Calculated properties

* CaYSeS(11$\bar{2}$0) slab (space group R3m, #160), 4.0 Å thick: PBEsol specific surface energy 0.97 J/m2
* rubidium calcium trichloride(100) slab (space group P4/mbm, #127), 11.1 Å thick: r2SCAN+D4 (remark: doubtful: it includes the strain energy of another functional's geometry) specific surface energy 0.34 J/m2
* CaMg$_{2}$Zn$_{9}$(100) slab (space group C2/m, #12), 8.5 Å thick: BEEF-vdW (remark: doubtful: it includes the strain energy of another functional's geometry) specific surface energy 0.81 J/m2
* Mg$_{2}$HgSe$_{3}$(010) slab (space group Cc, #9), 6.4 Å thick: r2SCAN+SOC (remark: doubtful: it includes the strain energy of another functional's geometry) specific surface energy 0.40 J/m2
* Au$_{3}$In$_{2}$Sn(010) slab (space group P2$_{1}$/m, #11), 7.7 Å thick: PBEsol specific surface energy 0.67 J/m2
* gallium monoarsenide(100) slab (space group P4$_{2}$/mnm, #136), 6.9 Å thick: r2SCAN specific surface energy 0.47 J/m2 [lab value: GaAs (zinc-blende, F-43m): surface energy 0.86 J/m² ((110) face)]
* Ti6VRh5 (space group Cmmm), (010) surface, 6.4 Å film: MACE-MPA-0 (machine-learned potential) specific surface energy 1.86 J/m2
* TaRhCuGa(110) slab (space group F$\bar{4}$3m, #216), 10.8 Å thick: optB88-vdW (remark: doubtful: it includes the strain energy of another functional's geometry) specific surface energy 1.83 J/m2
* TaMo$_{7}$(10$\bar{1}$0) slab (space group R$\bar{3}$m, #166), 6.4 Å thick: HSE12s (remark: doubtful: it includes the strain energy of another functional's geometry) specific surface energy 3.58 J/m2
* La$_{4}$HfAs$_{5}$(100) slab (space group I4, #79), 14.1 Å thick: HSE06 (remark: doubtful: it includes the strain energy of another functional's geometry) specific surface energy 0.90 J/m2
* Sc$_{4}$SbTe$_{3}$(100) slab (space group I4/mmm, #139), 5.8 Å thick: r2SCAN+SOC (remark: doubtful: it includes the strain energy of another functional's geometry) specific surface energy 0.33 J/m2
* NaCdSbS$_{3}$(001) slab (space group C2/c, #15), 16.5 Å thick: HISS (remark: doubtful: it includes the strain energy of another functional's geometry) specific surface energy 0.10 J/m2
* Hf$_{5}$Co$_{4}$Pd(101) slab (space group P4/mmm, #123), 9.2 Å thick: PET-OMat-S (machine-learned potential) specific surface energy 1.94 J/m2
* GaAl$_{2}$PAs$_{2}$(001) slab (space group Immm, #71), 5.7 Å thick: PBEsol specific surface energy 0.97 J/m2
* CaRh$_{2}$GaSi(100) slab (space group I4mm, #107), 4.1 Å thick: r2SCAN specific surface energy 1.67 J/m2
* YHfPt$_{4}$Ga$_{2}$(11$\bar{2}$0) slab (space group P$\bar{6}$m2, #187), 4.3 Å thick: PBEsol specific surface energy 1.63 J/m2
* CaMnFeSi$_{2}$(100) slab (space group I$\bar{4}$m2, #119), 7.7 Å thick: BLYP (remark: doubtful: it includes the strain energy of another functional's geometry) specific surface energy 1.35 J/m2
* LiTiFePt (space group F-43m), (110) surface, 6.2 Å film: r2SCAN+rVV10 (remark: doubtful: it includes the strain energy of another functional's geometry) specific surface energy 1.73 J/m2
* PdAg$_{2}$(001) slab (space group I4/mmm, #139), 5.9 Å thick: PBEsol specific surface energy 1.15 J/m2
* Al2AsSb (space group Pmc21), (010) surface, 7.2 Å film: r2SCAN+D3(BJ) (remark: doubtful: it includes the strain energy of another functional's geometry) specific surface energy 0.73 J/m2
* Hg$_{2}$Zn$_{3}$S$_{4}$Se(100) slab (space group I$\bar{4}$m2, #119), 5.9 Å thick: LDA (remark: doubtful: it includes the strain energy of another functional's geometry) specific surface energy 0.59 J/m2
* LaYIrGa(010) slab (space group Amm2, #38), 6.2 Å thick: r2SCAN+SOC specific surface energy 1.06 J/m2
* MgZnSe$_{2}$(010) slab (space group Pmc2$_{1}$, #26), 14.2 Å thick: r2SCAN specific surface energy 0.49 J/m2
* potassium nitrite(010) slab (space group P2$_{1}$/c, #14), 4.8 Å thick: LDA (remark: doubtful: it includes the strain energy of another functional's geometry) specific surface energy 0.26 J/m2
* UAsTe(100) slab (space group P4/nmm, #129), 8.1 Å thick: LDA specific surface energy 1.11 J/m2
* Rb2CuVS4 (space group Fddd), (010) surface, 13.2 Å film: PBEsol specific surface energy 0.27 J/m2
* NbRu$_{3}$Ge$_{2}$(110) slab (space group P4/mmm, #123), 4.2 Å thick: r2SCAN+D3(BJ)+SOC specific surface energy 2.08 J/m2
* niobium tetratelluride(100) slab (space group P4/mcc, #124), 19.5 Å thick: PBEsol specific surface energy 0.18 J/m2
* Pd$_{8}$As$_{2}$P(100) slab (space group C2/m, #12), 6.7 Å thick: optB88-vdW (remark: doubtful: it includes the strain energy of another functional's geometry) specific surface energy 1.21 J/m2
* CsCl-type CaPd (space group Pm-3m), (110) surface, 9.8 Å film: HISS (remark: doubtful: it includes the strain energy of another functional's geometry) specific surface energy 0.69 J/m2
* Mg$_{3}$Au$_{2}$Zn$_{2}$(100) slab (space group Cmmm, #65), 10.1 Å thick: LDA (remark: doubtful: it includes the strain energy of another functional's geometry) specific surface energy 1.17 J/m2
* CoAuAgSn$_{2}$(11$\bar{2}$0) slab (space group P3m1, #156), 4.3 Å thick: HSE03 (remark: doubtful: it includes the strain energy of another functional's geometry) specific surface energy 0.30 J/m2